First-principles data

We ran DFT (LDA) on wurtzite GaN with B on 16.7% of the cation sites ((0001) film at -2% biaxial strain, one quasi-random Ga40B8N48 cell, single domain) (remark: the same calculation in r2SCAN+rVV10 missed its lab check) and found that its d33,f (clamped film, out-of-plane) is -0.48 pm/V.
We ran DFT (LDA) on w-AlN:B with B at 20.8% of cation sites (fully relaxed Al38B10N48 supercell, one special quasi-random structure) (remark: the same calculation in r2SCAN+rVV10 missed its lab check) and found that its electronic dielectric constant in the basal plane is 4.62 and its ε_∞,∥ is 4.82.